formula  system  method  remark  quadrupole coupling C_Q of ¹⁷O [MHz]
non-crystalline InGaZnO4 formed by cooling at 270 kelvin per picosecond  O atom (bonded to 1 In, 2 Ga and 1 Zn; to 1 In and 2 Ga without the defect; 3.91 Å from the defect) at an O vacancy holding one H (charge -1; as H on metal; the missing O was bonded to 1 In and 3 Zn; nearest metals In at 1.6 Å, In at 1.8 Å, Zn at 2.0 Å, Zn at 3.6 Å and In at 3.9 Å)  LAK on r²SCAN geometries  such values missed their lab check; a learned potential made the glass; metals trap two of the electrons, and in HSE06 such forms are almost never as stable as charge +1; includes a lasting rearrangement of the glass  2.99